First-principles data

Formula	Space group	System	Theory	Remark	Result
amorphous HfO2 surface at a coverage of 6.7 OH per nm²	-	N atom (in C8H25N4Zr; bonded to 2 C and Zr, and to Hf of the surface) of reacted Zr(NMe2)4 (turned into C8H25N4Zr (with H from the slab, on Hf and O)), areal coverage of 0.84 per square nanometer	HSE06 ΔSCF on r2SCAN+rVV10 geometries	not checked against measurements; one small patch, and a learned potential made the glass; other products may be lower	core-level shift (CLS) of N 1s relative to N with 2 C and one Zr as bonded neighbours in the isolated Zr(NMe2)4 molecule -0.33 eV
NH2- and NH-covered beta-phase Si3N4(0001) (6.0 and 6.0 per nm², respectively)	-	N atom (in C6H23HfN6Ti; bonded to 2 C and Ti; one of 3 alike) of the adsorbed product of the step Hf-N-H* + Ti(NMe2)4 → Hf-N-Ti(NMe2)3* + HNMe2 (earlier: HfCl4 binds at N-H and loses Cl as HCl, then NH3 replaces the grafted group's Cl with NH2, releasing HCl (three times)), areal coverage of 0.67 per square nanometer	r2SCAN ΔSCF on r2SCAN+rVV10 geometries	not checked against measurements; the product may have lower forms	N 1s binding energy minus that of N bonded to 2 C and Ti in gas-phase Ti(NMe2)4 -1.85 eV; initial-state part of the N 1s shift (relative to N bonded to 2 C and Ti in gaseous Ti(NMe2)4) -1.06 eV; final-state (screening) part of the N 1s shift (relative to N bonded to 2 C and Ti in gaseous Ti(NMe2)4) -0.79 eV
(101) face of alpha-cristobalite SiO2 carrying 4.9 hydroxyls per square nanometre as single silanols	-	N atom (in C6H20HfLaN3O2; bonded to 2 C and Hf; one of 2 alike) of the adsorbed product of the step La-O-H* + Hf(NMe2)4 → La-O-Hf(NMe2)3* + HNMe2 (earlier: LaCp3 binds at O-H and loses Cp as CpH, then H2O replaces the grafted group's Cp with OH, releasing CpH (twice)), areal coverage of 0.61 per square nanometer	PBEsol ΔSCF on r2SCAN+rVV10 geometries	not checked against measurements; the product may have lower forms; less sure, as electrons probably drifted into a level that the hole pulls down	N 1s binding energy shift relative to N bonded to 2 C and one Hf in gas-phase TDMAH 0.20 eV
structural model 2 of the SiO2 film on Si3N4	-	N atom (bonded to 1 N at 1.55 Å and 2 Si at 1.69 to 1.78 Å; 0.0 Å from the defect's centre; 5.3 Å into the amorphous Si3N4 from the interface) at an N dangling bond (backed by two Si) (charge +1; 5.3 Å into the amorphous Si3N4 from the interface) in a stack	r2SCAN ΔSCF on HSE06 geometries	atoms' shifts narrowly missed their lab check; one small model of the interface	N 1s XPS peak shift toward higher binding energy from the average position inside the amorphous Si3N4 before the defect is introduced 2.07 eV
0.25 ML O(hcp)/Ru(0001)-(2×2)	-	N atom (in C3H9AlN; bonded to 3 C and Al) of reacted AlH3(NMe3) (split into C3H11AlN (on O and Ru) and H (on Ru)), areal coverage of 0.99 per square nanometer	r2SCAN ΔSCF on r2SCAN+rVV10 geometries	not checked against measurements; other products may be lower; the hole is probably overscreened in this small cell	core-level N 1s binding-energy shift (relative to N bonded to 3 C and Al in gaseous AlH3(NMe3), after adding the adsorbate-free surface's work function) 0.31 eV; final-state (screening) part of the N 1s shift (relative to N bonded to 3 C and Al in gaseous AlH3(NMe3), after adding the adsorbate-free surface's work function) -1.53 eV
wurtzite aluminum nitride	-	Al-site Sn, charge +1, atom: N with 3 Al at 1.90 to 1.91 Å and 1 Sn at 2.03 Å, 2.0 Å from the defect	PBEsol ΔSCF on r2SCAN geometries	such values missed their lab check	N 1s core-electron binding energy shift (ΔCEBE) relative to the pristine lattice 0.96 eV
wurtzite gallium nitride	P6_3mc, No. 186	N-site F, charge +2, atom: N with 4 Ga at 1.89 to 1.97 Å, 3.2 Å from the defect	HSE06 ΔSCF on r2SCAN geometries	such values missed their lab check	N 1s core-electron binding energy shift (ΔCEBE) relative to the pristine lattice 0.98 eV
amorphous Al2O3 surface at a coverage of 7.2 OH per nm²	-	N atom (bonded to H and 2 C, and to Al of the surface) of intact adsorbed HNEt2, areal coverage of 0.90 per square nanometer	r2SCAN ΔSCF on r2SCAN+rVV10 geometries	not checked against measurements; one small patch, and a learned potential made the glass; the surface is metastable, as it has a lower form	core-level N 1s binding-energy shift (relative to N bonded to H and 2 C in gaseous HNEt2) 1.20 eV; initial-state part of the N 1s shift (relative to N bonded to H and 2 C in gaseous HNEt2) 2.31 eV; final-state (screening) part of the N 1s shift (relative to N bonded to H and 2 C in gaseous HNEt2) -1.11 eV
clean Mo(110) surface	-	N atom (bonded to 3 F, and to Mo of the surface) of intact adsorbed NF3, areal coverage of 0.89 per square nanometer	PBEsol ΔSCF on r2SCAN+rVV10 geometries	not checked against measurements; at best metastable, as a reacted form is lower	XPS chemical shift of N 1s vs. N bonded to 3 F in NF3(g) (adsorbate-free surface work function added) -4.76 eV
Si3N4/Al0.25Ga0.75N stack with interfaces on the polar Al0.25Ga0.75N faces	-	N atom (bonded to 1 Al at 1.81 Å and 2 Ga at 1.85 Å; 3.7 Å from the defect's centre; 1.0 Å into the Al0.25Ga0.75N from the interface at the N face (000-1) of Al0.25Ga0.75N) at an N vacancy (charge -1; 2.3 Å into the amorphous Si3N4 from the interface at the N face (000-1) of Al0.25Ga0.75N) in a stack	HSE06 ΔSCF	atoms' shifts narrowly missed their lab check; one small model of the interface; includes a wider rearrangement of the stack; a bond of the stack has broken	N 1s XPS chemical shift relative to the average binding energy inside defect-free Al0.25Ga0.75N -1.85 eV
clean a-InGaZnO4 slab	-	N atom (bonded to 2 C and In, and to In of the surface) of intact adsorbed In(NMe2)3, areal coverage of 0.86 per square nanometer	HSE06 ΔSCF on r2SCAN+rVV10 geometries	not checked against measurements; one small patch, and a learned potential made the glass	core-level N 1s binding-energy shift (relative to N bonded to 2 C and In in gaseous In(NMe2)3) 0.96 eV
hexagonal boron nitride	-	B-site Si, at the measured lattice, charge +1, atom: N with 2 B at 1.44 Å and 1 Si at 1.66 Å, 1.7 Å from the defect	PBEsol ΔSCF on r2SCAN geometries	such values missed their lab check	N 1s core-electron binding energy shift (ΔCEBE) relative to the pristine lattice 0.84 eV